We ran r²SCAN+rVV10 on Ba2CrTiSe6 in P-3m1 and found that its Se 4p PDOS per atom integrated over occupied states is 4.8 and its barycentre of the filled part of the Se 4p band referenced to the Fermi energy is -2.36 eV.
We ran r²SCAN+U on Cu2FeGaO4 in P-3m1 and found that its E_hull is 9 meV atom⁻¹ and its mass density is 5.90 g cm⁻³.